Computed values

orthorhombic PbSnS$_2$ in Amm2, no. 38, (001) in-plane biaxial strain of +1% by MS0 → calculated minimum vertical band gap 1.038 eV
tetragonal MgBeSi$_2$As$_4$ in I$\bar{4}$, no. 82, (001) in-plane biaxial strain of -2% by DFT-LDA → calculated minimum vertical band gap 1.020 eV
orthorhombic Cs$_2$ZnSi in Cmcm, no. 63 by DFT (PBEsol) → calculated minimum vertical band gap 0.496 eV
minium (Pb$_3$O$_4$), uniaxial strain ∥ [110]: -3.6%, transverse dimensions constant by r2SCAN meta-GGA → calculated minimum vertical band gap 1.546 eV
monoclinic Mg$_2$Cd$_8$S$_6$TeSe$_3$ in Pm, no. 6, pressurized to 2 GPa by GW (G₀W₀@r2SCAN) → calculated minimum vertical band gap 2.094 eV
triclinic C$_4$H$_5$N$_3$O$_2$ in P1, no. 1, pressurized to 2 GPa by sX-LDA → calculated minimum vertical band gap 2.604 eV
monoclinic Cd$_3$Zn$_4$SSe$_6$ in Cm, no. 8, +0.75% uniaxial strain parallel to [010] by BEEF-vdW → calculated minimum vertical band gap 0.938 eV
trigonal La$_2$STeH$_2$ in P$\bar{3}$m1, no. 164, +1% uniaxial strain parallel to [1$\bar{1}$00] by WC → calculated minimum vertical band gap 1.657 eV
β-AgGaO$_2$ by DFT (PBEsol) → calculated minimum vertical band gap 0.312 eV; vs measured: band gap 2.1 eV (β)
monoclinic C$_5$FeO$_5$ in C2/c, no. 15, pressurized to 1 GPa by HSE06+D3 → calculated minimum vertical band gap 4.862 eV
fcc Kr in Fm-3m by DFT-LDA → calculated minimum vertical band gap 6.757 eV; vs measured: band gap 11.7 eV (solid)
cubic Cs$_2$TlAlCl$_6$ in Fm$\bar{3}$m, no. 225, (111) in-plane biaxial strain of -0.75% by HSE06 hybrid DFT → calculated minimum vertical band gap 5.202 eV, hole effective mass m$_h$* harmonically averaged over directions 1.190 mₑ, strain-induced change in total energy 0.211 meV/atom, avg. in-plane stress (+ = tension) -0.139 GPa